Calculated properties

Crystal & Space group & Method & Remark & Result & observed \\
\hline
C₁₈H₁₃BrSe & P1̄ & r2SCAN+rVV10 shifted to the HSE06 gap & - & RI at 589 nm (vibration direction 51° from a) 1.75; n(589 nm) at 24° from c 2.14; refractive index at 589 nm for light polarized at 35° to b 2.22 & - \\
Sr₄Mg₃ & I4/mmm & DFT (r2SCAN) & - & d_NN(Mg–Mg) 3.23 Å; Sr–Mg nearest-neighbor distance 3.60 Å & - \\
Sr2PaS4 & Pbam & r2SCAN+rVV10 & - & electron effective mass along the c axis 3.3 m₀; effective mass of electrons along the crystallographic a axis 5.0 m₀; electron m* (∥ b) 43 m₀ & - \\
AuSn₆Se₃S₂ & C2/m & r2SCAN+rVV10 & - & average Bader charge of Au -0.92 e; average Bader charge of Sn 0.93 e; average Bader charge of Se -0.86 e; average Bader charge of S -1.04 e & - \\
BaRh₄B₄ & P4₂/n & DFT (r2SCAN) & - & barium electric field gradient (V_zz) 16.5 ×10²¹ V/m²; asymmetry parameter of the electric field gradient at Ba 0.00; magnitude of e²qQ/h at the Ba site 94.4 MHz; highest pure quadrupole resonance frequency of barium 47.2 MHz; rhodium electric field gradient (V_zz) 2.77 ×10²¹ V/m²; asymmetry parameter of the electric field gradient at Rh 0.76 & - \\
In₂Ti₆Si₂O(PO₄)₁₂ & R3̄ & DFT (r2SCAN) & - & distance to the convex hull 0.0 meV per atom; E_coh 5.81 eV atom⁻¹; density 3.08 g/cm3 & - \\
TlPdSe & C2/m & r2SCAN+rVV10 & - & ε′(633 nm) 8.1; ε_2 at 633 nm 20 & - \\
NbW₅ & Cmmm & DFT (r2SCAN) & - & average Bader charge of Nb 0.83 e; average Bader charge of W -0.17 e & - \\
LaRuAsF & P4/nmm & DFT (r2SCAN) & - & heat of formation -2.13 eV atom⁻¹ & - \\
Pt (platinum) & Im3̄m & DFT (r2SCAN) & elastically unstable & density 20.9 g/cm3 & Pt (fcc, Fm-3m): density 21.46 g/cm³ (298 K, X-ray density) \\
Ca2ScPd4Ga3 & P-4m2 & DFT (r2SCAN) & - & plasma frequency 3.35 eV; root mean square (RMS) electron velocity on the Fermi surface 3.96 ×10⁵ m/s; bulk resistivity × electron mean free path 18.7 ×10⁻¹⁶ Ω m²; ω_p,min 2.19 eV; maximum plasma frequency 3.79 eV; best-axis ρλ 14.5 ×10⁻¹⁶ Ω m² & - \\
Co(OH)₂ (cobalt(II) hydroxide) & C2/m & r2SCAN+U+rVV10 & - & effective mass of electrons at an angle of 3° to the crystallographic a axis 0.40 m₀; electron m* (∥ b) 0.45 m₀; electron effective mass in a direction tilted 3 degrees from the perpendicular to the ab plane 0.47 m₀ & - \\